{"compound": "Mg2Si5N8", "space_group": "Cc", "method": "r2SCAN + spin-orbit coupling", "energy separation of the spin-split valence bands [meV]": 0.00, "spin splitting of the conduction band [meV]": 0.00}
{"compound": "SrBiBSe₄", "space_group": "No. 12", "method": "r2SCAN+rVV10", "calculated lowest direct bandgap including spin-orbit interaction [eV]": 1.37}
{"compound": "HfSeS", "space_group": "No. 12", "method": "r2SCAN+rVV10", "Hf 5d electron count per atom (filled states)": 2.6, "Se 4p electron count per atom (filled states)": 4.5, "DOS-weighted average of E − E_VBM over occupied Se 4p states [eV]": -2.43, "S 3p electron count per atom (filled states)": 4.6, "DOS-weighted average of E − E_VBM over occupied S 3p states [eV]": -2.87}
{"compound": "BaCaMg₂Ni", "space_group": "No. 123", "method": "r2SCAN meta-GGA", "remark": "metallic, and in good metals electrons carry most of the heat", "ratio of bulk modulus to shear modulus": 1.67, "longitudinal wave speed c_L [km s⁻¹]": 4.10, "transverse sound velocity [km s⁻¹]": 2.36, "average sound speed v_avg [km s⁻¹]": 2.62, "Debye temp. [K]": 255, "minimum lattice thermal conductivity κ_min [W/m-K]": 0.52}
{"compound": "hexagonal Mn₃Ge", "space_group": "No. 194", "method": "r2SCAN meta-GGA", "mean atoms-in-molecules (AIM) basin volume for Mn [Å3]": 12.4, "mean atoms-in-molecules (AIM) basin volume for Ge [Å3]": 17.6}
{"compound": "NaLi6SbO6", "space_group": "R-3m", "method": "HSE06 hybrid DFT", "calculated VBM–CBM gap [eV]": 4.68}
{"compound": "Mg2CoGa", "space_group": "P63/mmc", "method": "r2SCAN meta-GGA", "free-carrier plasma frequency [eV]": 2.83, "rms Fermi velocity ⟨v_F²⟩^(1/2) [×10⁵ m/s]": 3.27, "figure of merit ρ_0λ [×10⁻¹⁶ Ω m²]": 22.2, "minimum plasma energy ħω_p [eV]": 1.82, "plasma frequency along the direction where it is highest [eV]": 3.22, "resistivity–mean free path product along the best axis [×10⁻¹⁶ Ω m²]": 18.4}
{"compound": "Cr2Se2ICl", "space_group": "Pmm2", "method": "r2SCAN+rVV10", "size of the spin moment per chromium atom with spin-orbit interaction included [Bohr magnetons]": 2.88, "size of the spin moment per selenium atom with spin-orbit interaction included [Bohr magnetons]": 0.15, "net μ_spin (SOC) [μB per formula unit]": 6.01}
{"compound": "C₈H₇EuO₉S", "space_group": "No. 2", "method": "r2SCAN+rVV10", "stiffness coefficient c45 [GPa]": -5.5, "stiffness coefficient c46 [GPa]": 0.0, "stiffness coefficient c56 [GPa]": 0.4}
{"compound": "Zn₂GaF₈", "space_group": "No. 2", "method": "r2SCAN+rVV10", "avg. Bader charge (Zn) [e]": 1.65, "avg. Bader charge (Ga) [e]": 2.21, "avg. Bader charge (F) [e]": -0.69}
{"compound": "Ru(HF₂)F₃", "space_group": "No. 15", "method": "r2SCAN+rVV10", "E_above_hull [meV per atom]": 17, "cohesive energy of the solid [eV/atom]": 3.78, "volumetric mass density [g/cm^3]": 3.99}
{"compound": "Zr₅CN₄", "space_group": "No. 166", "method": "r2SCAN meta-GGA", "spectral extent of optical hyperbolicity [eV]": 0.00, "average interband ε₂ between 800 and 2500 nm": 9.4}
{"compound": "ordered Ga₁.₅Al₀.₅Cl₃", "space_group": "No. 36", "method": "r2SCAN+rVV10", "formation energy from the elements [eV/atom]": -1.19}
{"compound": "Cu₂GaF₆", "space_group": "No. 58", "method": "HSE06 hybrid DFT", "calculated VBM–CBM gap [eV]": 0.46}
{"compound": "KNbI₃Cl₃", "space_group": "No. 160", "method": "r2SCAN+rVV10", "ab-plane hole mass [mₑ]": 0.83, "m*_h,∥c [mₑ]": 2.6}
{"compound": "EuCl4", "space_group": "C2/m", "method": "r2SCAN+rVV10", "shortest Cl–Cl distance [Å]": 2.00, "shortest Eu–Cl bond length [Å]": 2.70}